TlIn3H4S4 (space group P1) / rVV10 / incompressibility 15 GPa
Al2Cu3La (space group P6/mmm, hexagonal) / PBEsol / incompressibility 100 GPa
Ta2NbV2N5 (space group P3m1) / PBEsol / incompressibility 348 GPa
Al3PtRu2 (space group Cmmm, orthorhombic) / PBEsol / incompressibility 218 GPa
Sc3As2 (space group R-3m, rhombohedral) / PBEsol / incompressibility 66 GPa
InTaTiC (space group P63mc, hexagonal) / PBEsol / incompressibility 167 GPa
Ga2Ag2STe3 (space group C2, monoclinic) / PBEsol / incompressibility 52 GPa
Ag3TiTe4 (space group P-43m, cubic) / PBEsol / incompressibility 16 GPa
HgNi2FeN (space group P4/mmm, tetragonal) / PBEsol / incompressibility 207 GPa
Ta4P4Te3Se (space group C2, monoclinic) / PET-MAD-S 1.6 (machine-learned potential) / incompressibility 92 GPa
CaMgSbH (space group P4/nmm) / LDA+SOC / incompressibility 46 GPa
Pt3YP (space group I4mm, tetragonal) / PBEsol / incompressibility 191 GPa
In3GaTeSe3 (space group Pm) / PBEsol (remark: doubtful: it relaxed to a cell whose proportions differ from the given one's by over 8%) / incompressibility 34 GPa
Ga2Mn2Ge (space group P-3m1, trigonal) / PBEsol / incompressibility 122 GPa
SnSrSe2 (space group R-3m, rhombohedral) / PET-OMAD-S (machine-learned potential) / incompressibility 48 GPa
RuMg3 (space group P63/mmc, hexagonal) / MACE-MPA-0 (machine-learned potential) / incompressibility 73 GPa